At the r2SCAN meta-GGA level, orthorhombic LaMgNiAl [Amm2] shows a ΔHf of -0.40 eV per atom.